Mo3As2P in #155 / DFT (LDA) (remark: doubtful: it includes the strain energy of another functional's geometry) / energy of mixing ΔE_mix (reference states: MoP and MoAs, both in space group P-6m2): 18.29 meV per atom